the reaction Ni(CH3N(CH3)CH2C(CH3)O)* → Ni* + CH3N(CH3)CH2C(CH3)O* on Ni/Si-terminated NiSi(010) (axes b < a < c) was studied in rev-vdW-DF2 (remark: the barrier may be too low, as DFT didn't follow the whole path), where its stretched Ni-N bond length in the TS geometry (bond breaking) equals 2.76 angstrom, its abs(ν_imag) at the TS, rigid slab equals 33 cm-1, its q_Bader(ads) at the TS equals -1.64 e and its ZPVE correction to the forward barrier height equals -0.02 eV.